Task: estimate the r2SCAN meta-GGA result for the (11-20) facet of SrCaNiZn in R3m (6.3-Å-thick slab).
Answer: surface formation energy 0.76 J/m2

Task: estimate the optPBE-vdW result for an isolated sheet of Hf2TiS4Se2 in C2/m (layer number N = 1).
Answer: ionisation energy 5.92 eV

Q: What does HISS give for Se substituting for S (site 6 of 6) in MgPb3Sn2S6 in P3m1 (1 in 18) (remark: doubtful: the cells may differ in a second way, such as a distortion that only some of them made, so their differences needn't come from the stated change)?
A: The calculated maximum bandgap in the neighbourhood of the Fermi energy is 1.311 eV and the calculated energy of the lowest unoccupied state relative to the highest occupied state is 1.311 eV.

Q: What does r2SCAN meta-GGA give for the (100) facet of Ni2InSn2 in Pmmn (8.8-Å-thick slab)?
A: The mean nearest-neighbour (NN) spacing is 2.597 Å, the vertical distance between the film's topmost and bottommost nuclei is 6.998 Å and the shortest interatomic distance is 2.487 Å.

Task: estimate the HSE06 hybrid DFT result for the (100) facet of TiVAs in P4/nmm (10.6-Å-thick slab).
Answer: electron work function 3.89 eV

Q: What does r2SCAN meta-GGA give for the (010) surface of orthorhombic-I HfO2 in Pbca (10.0 Å film)?
A: The ionisation energy is 7.41 eV.

Task: estimate the r2SCAN meta-GGA result for a neutral vacant Ga site (Va_Ga) in SrGaSi in I41md (30-site supercell).
Answer: mean radial displacement of the defect's first coordination shell (positive outward) 0.120 Å and maximum atomic displacement in the host lattice 0.168 Å

Q: What does GGA-PBEsol give for Ga2AlPAs2 in Imm2?
A: The wavenumber of the lowest-lying optical phonon at the Brillouin zone centre (negative if imaginary) is 79.34 cm⁻¹.

Task: estimate the HSEsol result for a sheet of ZrNCl.
Answer: ionisation energy 7.23 eV

Q: What does SevenNet-0 (machine-learned potential) give for Y2Ga2Se in R-3m (remark: without LO-TO splitting)?
A: The top zone-centre optical mode is 214 cm⁻¹.

Q: What does r2SCAN meta-GGA give for Ba4La4Sb3As in Amm2?
A: The polycrystalline transverse sound velocity is 1.710 km s⁻¹ and the elastic-constant Debye temperature TD is 169.8 K.

Q: What does r2SCAN meta-GGA give for La2CuGa4Al3 in P-4m2 (remark: doubtful: the average over energy may be far from the value at the Fermi level itself, and can even change the other way)?
A: The electronic DOS in a window of about ±0.4 eV centered on the Fermi energy is 0.278 states/eV per atom.

Q: What does r2SCAN meta-GGA give for the (010) surface of GeSiN2O in Cc (5.6 Å film)?
A: The electron affinity χ is 4.07 eV.

Q: What does r2SCAN meta-GGA give for a neutral vacant Ti site (Va_Ti) in Hf3Ti3Ge2Si in P31m (vs. pure elements, 27 atoms/cell)?
A: The formation energy E_f is 3.24 eV.

Q: What does r2SCAN meta-GGA give for substitutional Mn on the Cu site (Mn_Cu) (3-fold site) in Ca2LaCu4Si4 in C2/m (substituted fraction x = 1/12)?
A: The substitution energy E_sub is 0.72 eV.

Q: What does HISS give for the (100) facet of Cd4AsSe2I in I-42m (15.6-Å-thick slab)?
A: The ionisation energy is 5.60 eV.